Relaxed structures from a DFT study of these cases:
- an O vacancy with added F near the interface of Al2O3 on As-terminated GaAs(001)
- an O vacancy near the interface of Al2O3 on As-terminated GaAs(001)

They can include metastable forms and reference structures, such as a clean host or a free molecule. Learned potentials proposed many of the starting structures, and made any amorphous part.

A periodic cell (Al56As56FGa48H4O77, net moment 1 μB), relaxed in r2SCAN:
242
Lattice="11.3358 0 0 0 11.3358 0 -0.0883 -0.3394 31.3893" pbc="T T T"
As 9.655 3.421 0.035
As 3.679 3.51 0.248
As 1.124 6.513 0.258
As 7.532 7.216 0.29
As 1.118 0.504 0.404
H 0.067 5.453 0.511
As 10.303 10.032 0.493
As 4.923 10.127 0.726
As 6.614 0.573 0.91
Ga 8.591 5.226 1.381
Ga 11.261 2.462 1.554
Ga 5.432 2.655 1.738
Ga 2.732 5.259 1.67
Ga -0.002 8.115 1.731
Ga 5.939 8.147 1.86
Ga 2.876 11.051 1.875
Ga 8.618 10.885 2.032
As 7.118 3.936 3.01
As 4.269 6.719 3.037
As 1.356 3.828 3.133
As 9.882 6.657 3.089
As 9.984 1.132 3.245
As 1.491 9.481 3.182
As 4.218 1.158 3.31
As 7.182 9.511 3.438
Ga 5.69 5.308 4.478
Ga 11.314 5.281 4.527
Ga 8.479 2.53 4.553
Ga 2.888 8.068 4.577
Ga 0.057 10.951 4.576
Ga 2.761 2.529 4.663
Ga 8.598 8.018 4.687
Ga 5.673 11.011 4.669
As 7.12 1.092 6.03
As 4.274 3.93 5.993
As 9.907 3.903 6.015
As 1.44 6.665 5.984
As 7.076 6.661 6.031
As 4.253 9.536 6.023
As 9.994 9.527 6.027
As 1.418 1.031 6.056
Ga -0.017 2.457 7.423
Ga 5.675 2.499 7.413
Ga 2.859 5.303 7.436
Ga 0.064 8.105 7.415
Ga 5.689 8.131 7.421
Ga 8.544 10.962 7.41
Ga 8.503 5.281 7.454
Ga 2.851 10.955 7.453
As 4.284 1.06 8.846
As 1.43 3.864 8.845
As 9.948 6.717 8.84
As 7.119 9.545 8.841
As 9.934 1.037 8.871
As 7.089 3.873 8.877
As 4.271 6.731 8.865
As 1.442 9.518 8.867
Ga 0.009 5.284 10.249
Ga 5.716 10.986 10.249
Ga 2.856 2.459 10.265
Ga 8.51 2.454 10.275
Ga 5.697 5.322 10.269
Ga 2.857 8.13 10.291
Ga 8.533 8.123 10.258
Ga 0.01 10.922 10.264
As 1.438 1.004 11.659
As 7.138 1.028 11.721
As 4.284 3.909 11.679
As 9.891 3.915 11.689
As 1.433 6.677 11.694
As 7.137 6.709 11.716
As 9.913 9.526 11.721
As 4.289 9.578 11.669
Ga 11.292 2.414 12.982
Ga 5.745 2.524 13.062
Ga 2.864 5.292 13.126
Ga -0.027 8.051 13.086
Ga 5.726 8.183 13.051
Ga 2.884 10.975 13.108
Ga 8.504 5.295 13.214
Ga 8.535 10.948 13.188
As 1.419 3.736 14.393
As 1.422 9.465 14.44
As 9.992 1.064 14.534
As 4.316 1.159 14.453
As 4.36 6.767 14.496
As 7.067 9.517 14.602
As 7.092 3.846 14.655
As 9.948 6.702 14.673
Ga 2.863 2.475 15.941
Ga -0.001 5.014 15.871
Ga 2.868 8.13 15.874
Ga 0.156 10.951 15.882
Ga 5.709 11.12 15.892
Ga 5.575 5.254 16.014
Ga 8.569 2.406 16.067
Ga 8.565 8.233 16.114
As 2.005 6.024 17.013
As 9.627 10.13 17.15
As 3.715 10.181 17.103
As 1.891 0.628 17.349
As 3.773 4.292 17.424
As 10.241 3.513 17.521
As 7.066 6.663 17.544
As 7.062 1.011 17.553
H 5.982 2.112 17.721
Al 9.099 5.494 18.093
H 1.508 6.247 18.43
Al 9.976 9.847 19.436
Al 4.05 10.482 19.425
O 9.597 6.107 19.669
Al 6.987 6.341 20.028
O 10.885 8.312 19.956
O 5.197 0.371 20.087
F 4.79 8.955 20.094
O 8.327 10.153 20.105
O 2.244 7.535 20.218
O 2.455 10.422 20.179
Al 7.21 0.195 20.253
O 2.618 2.029 20.335
O 5.171 6.251 20.424
Al 1.154 9.111 20.401
O -0.022 10.676 20.422
Al 1.356 0.631 20.468
O 8.114 1.746 20.547
O 5.349 3.289 20.519
O 0.144 2.022 20.611
O 0.26 4.705 20.639
O 7.718 4.76 20.612
Al 4.332 1.846 20.658
Al 3.973 7.519 20.672
O 2.76 4.725 20.786
Al 1.492 5.97 20.795
O 7.79 7.668 20.867
Al 7.089 3.183 20.979
Al 1.427 3.328 20.976
Al 9.771 4.827 20.951
Al 9.623 7.478 20.987
Al 4.488 4.752 21.2
Al 9.866 1.715 21.282
Al 7.821 9.249 21.814
O 9.524 3.331 22.027
O 9.578 8.979 22.127
O 7.161 10.959 22.091
O 9.784 6.116 22.193
O 1.026 9.096 22.168
O 1.634 0.653 22.329
O 4.311 1.677 22.421
O 3.759 7.768 22.385
Al 10.896 10.206 22.405
O 10.038 0.455 22.472
O 1.317 6.417 22.516
O 6.887 2.86 22.725
O 1.402 3.484 22.909
O 4.752 4.885 22.861
Al 3.261 0.367 23.044
Al 2.069 7.965 23.008
O 4.061 10.256 22.95
O 6.643 8.576 23.145
Al 4.901 8.842 23.272
Al 8.491 3.076 23.475
Al 1.273 1.849 23.649
Al 5.437 2.323 23.612
Al 7.528 0.183 23.746
Al 1.28 5.118 23.738
Al 9.521 5.967 23.923
O 11.193 10.41 24.194
O 8.585 1.553 24.27
O 6.002 0.804 24.426
O 8.468 4.549 24.372
O 8.719 7.428 24.434
O 2.676 1.122 24.529
Al 10.007 0.437 24.646
Al 4.573 5.107 24.591
O 2.704 5.647 24.639
O 8.654 10.411 24.578
O 11.227 1.846 24.678
O 11.07 5.412 24.671
O 2.04 8.54 24.66
Al 6.709 7.685 24.81
O 4.884 3.328 24.892
O 4.894 8.257 24.927
O 6.274 5.966 25.052
Al 9.087 8.886 25.376
Al 0.744 9.557 25.407
Al 3.449 8.992 25.823
Al 7.485 4.935 25.862
O 4.204 10.577 26.01
Al 5.596 0.288 26.088
Al 2.815 0.561 26.243
O 7.525 8.531 26.254
O 10.703 8.766 26.291
Al 2.712 6.016 26.435
O 1.854 10.378 26.422
O 10.256 0.5 26.541
Al -0.069 1.997 26.499
O 4.15 5.04 26.474
Al 10.795 5.151 26.522
O 8.973 5.672 26.618
Al 4.716 3.383 26.698
O 4.469 1.521 26.823
O 1.689 1.936 26.797
O 6.546 3.811 26.919
O 7.003 0.018 26.971
O 10.546 3.499 26.981
O 1.11 5.611 26.991
O 3.14 7.682 26.973
Al 7.657 8.403 27.984
Al 11.085 8.693 28.143
Al 10.295 0.283 28.33
O 3.72 3.157 28.401
Al 8.812 5.693 28.412
O 7.371 6.735 28.468
Al 1.755 2.395 28.551
O 9.353 8.6 28.598
Al 6.937 0.14 28.691
O 11.182 1.772 28.652
Al 6.803 3.578 28.708
O 10.529 5.538 28.676
O 1.024 7.633 28.697
O 0.187 10.341 28.7
Al 4.44 1.411 28.754
Al 2.949 7.719 28.776
O 8.46 4.049 28.871
Al 1.024 5.751 28.944
O 5.132 -0.22 29.002
O 2.664 0.877 28.953
O 6.23 1.942 28.975
O 2.897 5.893 29.037
Al 10.516 3.543 29.071
O 1.039 3.895 29.146
O 8.764 -0.034 29.154
O 7.02 9.501 29.227
O 5.639 4.848 29.334
O 4.82 7.769 29.289
O 2.962 9.438 29.372
Al 3.895 4.493 29.62
Al 1.774 10.761 29.567
Al 6.075 6.544 29.74
Al 4.802 9.535 29.725
Al 8.71 9.655 30.024
H 6.903 0.426 30.844

A periodic cell (Al56As56FGa48H4O77, charge -1), relaxed in r2SCAN:
242
Lattice="11.3358 0 0 0 11.3358 0 -0.0883 -0.3394 31.3893" pbc="T T T"
As 9.642 3.461 0.072
As 3.655 3.549 0.268
As 1.163 6.552 0.286
As 7.537 7.291 0.316
As 0.89 0.399 0.397
H 0.095 5.495 0.515
As 10.347 10.018 0.579
As 4.869 10.145 0.739
As 6.577 0.587 0.924
Ga 8.595 5.282 1.402
Ga 11.185 2.525 1.639
Ga 5.396 2.688 1.744
Ga 2.731 5.285 1.701
Ga 0.064 8.073 1.828
Ga 5.914 8.18 1.883
Ga 2.776 11.021 1.893
Ga 8.594 10.948 2.085
As 7.089 3.979 3.005
As 9.857 6.688 3.125
As 4.256 6.751 3.061
As 1.34 3.863 3.159
As 4.143 1.178 3.28
As 9.954 1.17 3.303
As 1.462 9.494 3.264
As 7.16 9.546 3.453
Ga 5.672 5.339 4.498
Ga 8.429 2.587 4.577
Ga 11.291 5.308 4.559
Ga 2.89 8.085 4.625
Ga 0.021 10.984 4.638
Ga 2.734 2.557 4.682
Ga 8.569 8.057 4.716
Ga 5.623 11.054 4.658
As 7.066 1.138 6.021
As 9.871 3.943 6.026
As 4.244 3.968 5.994
As 1.412 6.7 5.999
As 7.046 6.699 6.042
As 4.232 9.583 6.035
As 1.391 1.074 6.075
As 9.953 9.564 6.054
Ga 5.639 2.546 7.426
Ga 11.285 2.502 7.441
Ga 0.037 8.145 7.436
Ga 5.663 8.177 7.436
Ga 8.494 11.014 7.418
Ga 2.83 5.34 7.45
Ga 8.475 5.326 7.472
Ga 2.823 10.999 7.474
As 4.249 1.113 8.846
As 1.394 3.913 8.842
As 9.917 6.763 8.841
As 7.079 9.6 8.838
As 9.888 1.087 8.862
As 7.053 3.922 8.873
As 4.235 6.783 8.856
As 1.409 9.567 8.866
Ga 2.82 2.516 10.271
Ga 8.471 2.507 10.282
Ga -0.021 5.335 10.26
Ga 5.664 5.382 10.267
Ga 2.825 8.182 10.299
Ga 8.502 8.181 10.255
Ga 5.676 11.04 10.259
Ga 11.303 10.974 10.262
As 1.392 1.062 11.632
As 7.099 1.082 11.709
As 4.245 3.978 11.658
As 9.85 3.974 11.675
As 1.399 6.736 11.682
As 7.1 6.777 11.689
As 4.247 9.637 11.661
As 9.874 9.581 11.704
Ga 11.251 2.468 12.973
Ga 5.702 2.591 13.045
Ga 5.699 8.25 13.048
Ga 2.841 5.367 13.129
Ga 11.274 8.112 13.083
Ga 2.825 11.037 13.1
Ga 8.466 5.373 13.2
Ga 8.491 10.995 13.187
As 4.258 1.231 14.401
As 1.38 3.807 14.35
As 1.372 9.529 14.418
As 9.946 1.113 14.5
As 4.329 6.856 14.48
As 7.052 3.929 14.603
As 7.021 9.584 14.598
As 9.902 6.778 14.65
Ga -0.029 5.09 15.837
Ga 5.642 -0.125 15.866
Ga 2.81 2.542 15.908
Ga 2.875 8.274 15.878
Ga 0.104 11.012 15.878
Ga 8.501 2.457 16.011
Ga 5.555 5.336 15.998
Ga 8.525 8.306 16.135
As 1.973 6.134 16.933
As 3.672 10.312 17.107
As 9.573 10.21 17.166
As 1.831 0.709 17.299
As 10.228 3.528 17.428
As 3.724 4.375 17.366
As 6.985 1.137 17.48
As 7.072 6.69 17.531
H 5.905 2.25 17.555
Al 9.075 5.471 18.086
H 1.502 6.378 18.341
Al 9.847 9.844 19.477
Al 4.036 10.084 19.506
O 9.618 6.047 19.645
O 10.771 8.317 19.904
Al 6.925 6.286 20.034
O 5.189 0.216 20.11
O 8.173 10.082 20.094
O 2.314 10.379 20.073
O 2.103 7.456 20.188
O 2.609 1.937 20.318
Al 7.092 0.096 20.433
O 5.138 6.23 20.375
Al 4.001 7.714 20.439
Al 1.079 9.022 20.351
Al 1.321 0.555 20.462
O 5.31 3.208 20.516
O 7.692 4.684 20.536
O 11.181 10.674 20.464
O 8.068 1.649 20.557
Al 4.326 1.722 20.626
O 0.132 1.963 20.614
O 0.275 4.632 20.609
O 2.755 4.634 20.761
Al 1.512 5.9 20.803
Al 7.058 3.117 20.947
Al 1.447 3.258 20.924
Al 9.797 4.767 20.907
O 7.792 7.522 20.919
Al 9.592 7.436 20.986
Al 4.475 4.75 21.168
Al 9.846 1.638 21.274
F 5.784 9.058 21.38
Al 7.655 9.127 21.839
O 9.508 3.275 21.99
O 0.96 9.029 22.127
O 9.487 8.957 22.096
O 9.829 6.044 22.151
O 7.213 10.949 22.213
O 1.661 0.565 22.32
O 3.742 7.722 22.251
O 4.346 1.537 22.408
Al 10.831 10.14 22.373
O 10.04 0.444 22.542
O 1.339 6.342 22.52
O 6.881 2.821 22.716
O 4.774 4.817 22.843
O 1.45 3.405 22.86
Al 2.094 7.932 22.914
Al 3.275 0.263 23.053
Al 4.997 8.753 23.068
O 3.948 10.1 23.26
Al 8.485 3.037 23.445
O 6.788 8.532 23.428
Al 1.313 1.787 23.589
Al 5.435 2.262 23.596
Al 1.345 5.023 23.683
Al 7.559 0.15 23.837
Al 9.626 5.889 23.874
O 11.192 10.356 24.166
O 8.605 1.555 24.318
O 8.511 4.508 24.36
O 6.017 0.779 24.477
O 2.706 1.101 24.52
O 9.065 7.356 24.496
Al 10.043 0.414 24.593
O -0.05 1.818 24.648
Al 4.593 5.051 24.565
O 11.139 5.226 24.628
O 2.736 5.523 24.634
O 1.983 8.399 24.616
O 8.697 10.416 24.681
O 4.802 8.115 24.827
O 4.9 3.278 24.891
Al 6.542 7.666 24.953
O 6.302 5.91 25.107
Al 9.122 8.836 25.346
Al 0.746 9.467 25.338
Al 3.435 8.946 25.681
Al 7.544 4.883 25.849
Al 5.611 0.223 26.11
O 4.24 10.489 26.085
Al 2.846 0.478 26.196
O 7.564 8.428 26.282
O 10.732 8.772 26.319
O 1.873 10.307 26.326
Al 0.009 1.973 26.422
Al 10.845 5.06 26.424
Al 2.725 5.987 26.383
O 4.157 4.996 26.501
O 10.316 0.529 26.56
Al 4.74 3.341 26.686
O 9.047 5.561 26.652
O 4.484 1.464 26.843
O 1.726 1.823 26.859
O 6.574 3.774 26.928
O 3.149 7.657 26.927
O 7.022 -0.043 26.998
O 10.662 3.447 27.035
O 1.11 5.601 26.987
Al 7.743 8.373 28.014
Al 11.144 8.69 28.096
Al 10.358 0.316 28.322
O 3.774 3.113 28.421
Al 8.875 5.611 28.429
O 7.465 6.704 28.518
Al 1.76 2.337 28.597
O 9.437 8.59 28.637
Al 6.974 0.104 28.707
Al 6.82 3.543 28.708
O 1.051 7.613 28.688
Al 2.968 7.7 28.716
O 0.223 10.335 28.693
Al 4.467 1.369 28.75
O 11.243 1.757 28.805
O 10.561 5.474 28.827
O 8.48 3.984 28.9
Al 1.05 5.732 28.907
O 5.168 -0.262 29.03
O 6.256 1.903 29
O 2.693 0.863 29.104
Al 10.598 3.53 29.115
O 2.922 5.891 29.051
O 8.834 -0.002 29.169
O 1.122 3.884 29.177
O 4.867 7.769 29.267
O 7.141 9.499 29.265
O 5.671 4.838 29.369
O 2.96 9.405 29.38
Al 3.911 4.478 29.595
Al 1.774 10.724 29.579
Al 6.121 6.541 29.73
Al 4.771 9.514 29.735
Al 8.835 9.697 29.979
H 6.875 0.415 30.86

A periodic cell (Al56As56FGa48H4O77, charge -1), relaxed in r2SCAN:
242
Lattice="11.3358 0 0 0 11.3358 0 -0.0883 -0.3394 31.3893" pbc="T T T"
As 1.77 1.187 0.041
As 9.64 3.405 0.045
As 1.125 6.544 0.257
As 7.521 7.19 0.263
As 3.878 3.79 0.396
As 10.321 10.14 0.426
H 0.099 5.47 0.561
As 4.96 10.146 0.725
As 6.642 0.61 0.892
Ga 0.022 2.411 1.429
Ga 8.629 5.25 1.379
Ga 11.276 8.221 1.628
Ga 2.767 5.412 1.741
Ga 2.929 11.223 1.725
Ga 5.537 2.718 1.782
Ga 5.981 8.185 1.857
Ga 8.656 10.903 1.984
As 1.508 9.621 3.034
As 1.368 3.88 3.091
As 7.19 4.006 3.05
As 9.921 6.719 3.065
As 4.306 6.832 3.088
As 10.033 1.174 3.183
As 4.263 1.218 3.292
As 7.219 9.561 3.427
Ga 8.574 2.587 4.532
Ga 0.02 5.342 4.492
Ga 5.724 5.377 4.486
Ga 2.9 8.24 4.515
Ga 0.098 11.014 4.516
Ga 2.787 2.601 4.617
Ga 5.713 11.074 4.644
Ga 8.638 8.071 4.665
As 1.48 6.767 5.927
As 1.453 1.091 6.022
As 7.176 1.153 6
As 4.303 3.985 5.976
As 9.964 3.971 6.011
As 7.118 6.726 6.031
As 4.285 9.624 6.016
As 10.041 9.589 5.996
Ga 0.031 2.513 7.401
Ga 5.717 2.552 7.382
Ga 8.542 5.335 7.44
Ga 2.888 5.387 7.388
Ga 0.098 8.164 7.386
Ga 5.715 8.195 7.399
Ga 2.879 11.032 7.436
Ga 8.586 11.017 7.379
As 4.322 1.124 8.833
As 1.472 3.933 8.818
As 4.302 6.788 8.847
As 9.986 6.773 8.826
As 1.475 9.576 8.849
As 7.154 9.604 8.82
As 9.973 1.091 8.852
As 7.123 3.923 8.861
Ga 2.892 2.525 10.243
Ga 0.043 5.334 10.23
Ga 5.726 5.372 10.247
Ga 8.563 8.175 10.236
Ga 0.04 10.971 10.244
Ga 5.748 11.038 10.229
Ga 8.543 2.5 10.255
Ga 2.885 8.183 10.271
As 1.47 1.056 11.637
As 7.172 1.073 11.709
As 4.318 3.959 11.671
As 9.923 3.96 11.676
As 1.464 6.725 11.681
As 7.169 6.755 11.698
As 4.322 9.626 11.654
As 9.942 9.573 11.707
Ga -0.018 2.451 12.97
Ga 5.775 2.563 13.049
Ga 5.756 8.224 13.036
Ga 2.892 5.337 13.113
Ga -0.003 8.092 13.072
Ga 2.908 11.02 13.088
Ga 8.529 5.336 13.198
Ga 8.562 10.986 13.176
As 4.343 1.195 14.439
As 1.446 3.775 14.379
As 1.446 9.507 14.424
As 10.017 1.097 14.528
As 4.391 6.808 14.484
As 7.12 3.882 14.645
As 7.093 9.553 14.597
As 9.971 6.74 14.664
Ga 2.886 2.506 15.926
Ga 0.019 5.048 15.855
Ga 2.893 8.167 15.854
Ga 0.185 10.988 15.88
Ga 5.729 11.155 15.885
Ga 5.598 5.286 16.002
Ga 8.586 2.431 16.061
Ga 8.59 8.269 16.112
As 2.026 6.061 16.99
As 3.734 10.21 17.098
As 9.66 10.158 17.16
As 1.924 0.661 17.341
As 3.791 4.327 17.412
As 10.273 3.532 17.503
As 7.088 6.674 17.548
As 7.071 1.038 17.555
H 5.992 2.138 17.718
Al 9.107 5.485 18.105
H 1.54 6.297 18.405
Al 4.01 10.468 19.434
Al 9.947 9.832 19.452
O 9.587 6.068 19.697
Al 6.952 6.308 20.027
O 10.842 8.291 19.96
O 5.171 0.341 20.11
F 4.738 8.924 20.084
O 8.288 10.118 20.104
O 2.199 7.487 20.242
O 2.413 10.389 20.191
Al 7.18 0.163 20.276
O 2.586 1.979 20.39
O 5.133 6.221 20.409
Al 1.112 9.074 20.419
O -0.053 10.647 20.46
Al 1.329 0.591 20.561
O 8.086 1.713 20.562
O 5.313 3.245 20.556
O 7.681 4.728 20.615
Al 4.299 1.799 20.715
O 0.118 1.982 20.661
O 0.236 4.658 20.684
Al 3.937 7.487 20.68
O 2.732 4.674 20.811
Al 1.468 5.919 20.841
O 7.755 7.629 20.875
Al 7.062 3.15 20.995
Al 1.402 3.281 21.042
Al 9.75 4.794 20.983
Al 9.59 7.445 21.001
Al 4.463 4.726 21.212
Al 9.833 1.677 21.313
Al 7.778 9.204 21.828
O 9.488 3.297 22.047
O 9.536 8.941 22.136
O 7.13 10.918 22.102
O 9.758 6.089 22.213
O 0.98 9.049 22.184
O 1.606 0.625 22.409
O 3.724 7.746 22.389
Al 10.848 10.165 22.431
O 9.978 0.406 22.487
O 4.27 1.631 22.474
O 1.301 6.366 22.557
O 6.865 2.812 22.737
O 4.728 4.932 22.86
O 1.389 3.442 22.973
Al 2.037 7.926 23.022
O 4.018 10.226 22.967
Al 3.224 0.332 23.148
O 6.596 8.542 23.154
Al 4.856 8.814 23.293
Al 8.465 3.034 23.503
Al 5.438 2.243 23.63
Al 7.509 0.126 23.762
Al 1.261 1.815 23.758
Al 1.264 5.081 23.799
Al 9.496 5.938 23.947
O 11.152 10.367 24.211
O 8.543 1.507 24.295
O 5.972 0.725 24.438
O 8.434 4.521 24.374
O 8.671 7.392 24.435
O 2.639 1.049 24.645
Al 4.548 5.083 24.593
O 8.623 10.359 24.597
Al 9.972 0.394 24.691
O 11.162 1.816 24.708
O 11.039 5.38 24.697
O 2.7 5.599 24.684
O 1.997 8.478 24.67
Al 6.653 7.662 24.83
O 4.902 3.31 24.853
O 4.852 8.255 24.951
O 6.231 5.942 25.076
Al 9.041 8.832 25.399
Al 0.692 9.481 25.41
Al 7.468 4.92 25.864
Al 3.379 8.976 25.871
Al 5.561 0.229 26.108
O 4.156 10.545 26.125
O 7.478 8.486 26.269
O 10.654 8.693 26.294
O 1.811 10.266 26.43
Al 2.727 0.51 26.457
Al 11.203 1.977 26.548
O 4.134 4.94 26.511
Al 2.707 5.937 26.501
O 10.217 0.448 26.56
Al 4.779 3.326 26.645
Al 10.757 5.119 26.564
O 8.938 5.664 26.618
O 4.522 1.537 26.821
O 1.618 2.005 26.786
O 6.572 3.75 26.891
O 6.974 -0.057 26.978
O 10.449 3.47 27.004
O 1.086 5.543 26.994
O 3.134 7.616 26.985
Al 7.609 8.346 28
Al 11.045 8.615 28.154
Al 10.261 0.209 28.352
Al 8.781 5.675 28.419
O 2.665 0.636 28.501
O 7.317 6.678 28.462
O 11.133 1.714 28.641
Al 1.745 2.325 28.595
O 3.615 3.015 28.561
O 10.501 5.531 28.648
O 9.309 8.516 28.604
Al 6.925 0.084 28.7
Al 4.435 1.339 28.708
Al 6.803 3.522 28.693
O 1.007 7.575 28.691
O 0.151 10.263 28.685
Al 2.936 7.654 28.787
O 8.442 4.028 28.877
O 5.127 -0.264 29.035
O 6.226 1.893 28.956
Al 0.996 5.69 28.951
O 2.873 5.815 28.988
Al 10.47 3.492 29.076
O 0.977 3.842 29.15
O 8.726 -0.115 29.152
O 5.614 4.776 29.257
O 4.795 7.692 29.314
O 6.976 9.432 29.251
O 2.965 9.359 29.378
Al 1.766 10.681 29.498
Al 3.883 4.448 29.632
Al 4.808 9.469 29.735
Al 6.038 6.457 29.751
Al 8.676 9.562 30.058
H 6.925 0.464 30.826

A periodic cell (Al56As56FGa48H4O77, charge +1), relaxed in r2SCAN:
242
Lattice="11.3358 0 0 0 11.3358 0 -0.0883 -0.3394 31.3893" pbc="T T T"
As 9.632 3.445 0.039
As 3.662 3.497 0.246
As 1.146 6.507 0.273
As 7.568 7.3 0.286
As 0.896 0.391 0.38
H 0.08 5.451 0.514
As 10.358 9.999 0.546
As 4.88 10.135 0.734
As 6.594 0.566 0.921
Ga 8.606 5.268 1.386
Ga 11.188 2.499 1.606
Ga 5.414 2.66 1.742
Ga 2.735 5.241 1.683
Ga 0.07 8.052 1.811
Ga 5.931 8.161 1.866
Ga 2.79 11.002 1.88
Ga 8.616 10.914 2.077
As 7.111 3.95 2.992
As 4.278 6.708 3.032
As 1.351 3.819 3.142
As 9.877 6.654 3.112
As 1.483 9.461 3.242
As 4.165 1.145 3.275
As 9.978 1.139 3.286
As 7.183 9.511 3.443
Ga 5.692 5.3 4.485
Ga 11.313 5.266 4.545
Ga 8.454 2.546 4.565
Ga 2.914 8.04 4.6
Ga 0.047 10.946 4.622
Ga 2.754 2.518 4.672
Ga 8.59 8.015 4.707
Ga 5.649 11.012 4.651
As 7.103 1.085 6.015
As 4.276 3.916 5.987
As 9.905 3.892 6.019
As 1.446 6.646 5.986
As 7.077 6.646 6.034
As 4.267 9.523 6.021
As 9.988 9.513 6.043
As 1.428 1.02 6.068
Ga -0.013 2.445 7.429
Ga 5.676 2.487 7.416
Ga 2.863 5.282 7.441
Ga 0.073 8.087 7.421
Ga 5.697 8.117 7.429
Ga 8.534 10.956 7.41
Ga 8.506 5.269 7.461
Ga 2.864 10.934 7.457
As 4.299 1.036 8.84
As 1.437 3.844 8.844
As 9.958 6.695 8.834
As 7.126 9.53 8.838
As 9.943 1.018 8.858
As 7.099 3.852 8.871
As 4.281 6.707 8.857
As 1.46 9.494 8.859
Ga 0.027 10.9 10.249
Ga 2.866 2.426 10.256
Ga 8.531 2.439 10.267
Ga 0.015 5.263 10.251
Ga 5.705 5.298 10.265
Ga 2.871 8.101 10.288
Ga 8.547 8.104 10.251
Ga 5.734 10.97 10.256
As 1.453 0.973 11.649
As 7.18 1.007 11.71
As 4.295 3.868 11.658
As 9.909 3.888 11.689
As 1.443 6.652 11.683
As 7.158 6.678 11.695
As 4.306 9.549 11.657
As 9.94 9.503 11.697
Ga -0.018 2.385 12.981
Ga 5.786 2.507 13.038
Ga 5.758 8.158 13.029
Ga 2.855 5.229 13.098
Ga -0.022 8.021 13.077
Ga 2.903 10.943 13.097
Ga 8.521 5.275 13.213
Ga 8.589 10.928 13.175
As 4.384 1.103 14.408
As 1.419 3.702 14.41
As 4.367 6.706 14.414
As 1.44 9.43 14.436
As 10.038 1.04 14.548
As 7.114 3.819 14.65
As 7.142 9.471 14.558
As 9.988 6.658 14.661
Ga 2.853 7.993 15.797
Ga 5.792 11.056 15.84
Ga 2.963 2.453 15.868
Ga 11.283 4.946 15.913
Ga 0.168 10.88 15.913
Ga 5.546 5.224 15.963
Ga 8.598 2.381 16.082
Ga 8.627 8.181 16.088
As 1.998 5.942 16.992
As 3.888 9.934 17.001
As 9.589 10.143 17.136
As 2.145 0.52 17.258
As 3.794 4.242 17.401
As 7.076 6.655 17.436
As 7.048 0.993 17.538
As 10.143 3.556 17.541
H 5.947 2.077 17.661
H 1.595 6.246 18.419
Al 8.696 5.191 18.587
Al 3.74 10.925 19.119
Al 9.933 9.887 19.431
O 9.686 6.134 19.703
Al 6.451 7.239 19.664
O 5.075 0.467 19.995
O 10.812 8.378 19.954
F 5.14 8.745 20.023
O 8.288 10.166 20.096
Al 7.16 0.189 20.214
O 8.103 4.389 20.175
O 2.159 7.578 20.19
O 2.402 10.429 20.169
O 5.012 6.348 20.315
O 2.595 2.027 20.352
Al 1.076 9.135 20.389
O 11.262 10.722 20.444
O 5.384 3.373 20.513
Al 1.319 0.632 20.595
O 8.129 1.662 20.587
Al 3.871 7.667 20.625
Al 4.327 1.948 20.658
O 0.142 2.023 20.679
O 0.279 4.694 20.668
O 2.765 4.733 20.793
Al 1.486 5.976 20.782
O 7.686 7.751 20.778
Al 7.148 3.146 20.889
Al 9.535 7.451 20.928
Al 1.434 3.338 21.001
Al 9.811 4.8 20.963
Al 4.506 4.849 21.176
Al 9.855 1.702 21.329
Al 7.78 9.279 21.818
O 9.581 3.316 22.1
O 9.511 8.948 22.13
O 7.095 10.968 22.082
O 9.677 6.106 22.193
O 0.976 9.117 22.163
O 3.708 7.875 22.342
O 1.664 0.666 22.39
O 4.333 1.75 22.416
Al 10.823 10.16 22.427
O 10.016 0.433 22.526
O 1.301 6.442 22.502
O 6.911 2.946 22.671
O 4.777 5.017 22.84
O 1.425 3.506 22.931
Al 2.029 7.998 23
O 4.101 10.315 23.026
Al 3.315 0.429 23.065
O 6.632 8.575 23.149
Al 4.894 8.864 23.268
Al 8.494 3.105 23.482
Al 5.478 2.389 23.59
Al 7.508 0.206 23.728
Al 1.301 1.884 23.677
Al 1.276 5.145 23.724
Al 9.49 5.983 23.922
O 11.144 10.374 24.211
O 8.563 1.575 24.267
O 6.001 0.863 24.424
O 8.456 4.561 24.408
O 2.72 1.189 24.549
O 8.706 7.444 24.461
Al 9.992 0.453 24.611
Al 4.584 5.164 24.577
O 2.696 5.682 24.626
O 8.617 10.431 24.574
O 11.237 1.846 24.677
O 11.059 5.432 24.655
O 2.027 8.554 24.658
Al 6.708 7.708 24.819
O 4.918 3.388 24.872
O 4.878 8.258 24.919
O 6.275 5.996 25.087
Al 9.081 8.916 25.374
Al 0.737 9.564 25.414
Al 3.448 9.016 25.813
Al 7.48 4.957 25.886
O 4.219 10.595 26.027
Al 5.605 0.322 26.084
Al 2.831 0.576 26.233
O 7.523 8.563 26.273
O 10.698 8.771 26.305
Al 2.695 6.043 26.413
O 1.861 10.397 26.409
O 10.246 0.523 26.534
Al -0.065 2.007 26.486
O 4.126 5.06 26.472
Al 10.791 5.158 26.486
O 8.984 5.685 26.64
Al 4.714 3.412 26.684
O 4.47 1.547 26.829
O 1.69 1.925 26.82
O 6.53 3.84 26.947
O 7.002 0.054 26.987
O 10.565 3.515 26.985
O 1.094 5.636 26.989
O 3.128 7.704 26.97
Al 7.668 8.426 27.999
Al 11.087 8.694 28.13
Al 10.296 0.312 28.309
O 3.72 3.171 28.409
Al 8.821 5.701 28.429
O 7.382 6.755 28.478
Al 1.75 2.406 28.562
O 9.369 8.609 28.624
Al 6.935 0.159 28.705
O 11.182 1.791 28.67
Al 6.791 3.596 28.73
O 10.527 5.54 28.734
O 1.022 7.643 28.707
O 0.174 10.351 28.675
Al 4.437 1.43 28.764
Al 2.944 7.729 28.768
O 8.453 4.059 28.884
Al 1.021 5.761 28.934
O 5.128 -0.209 29.01
O 2.65 0.9 29.032
O 6.224 1.957 29.005
Al 10.523 3.565 29.072
O 2.894 5.911 29.054
O 8.786 0.004 29.169
O 1.047 3.911 29.157
O 4.823 7.797 29.29
O 7.067 9.536 29.256
O 5.637 4.877 29.382
O 2.944 9.45 29.37
Al 1.745 10.758 29.544
Al 3.886 4.505 29.623
Al 6.086 6.58 29.74
Al 4.766 9.558 29.733
Al 8.767 9.702 29.999
H 6.88 0.403 30.852
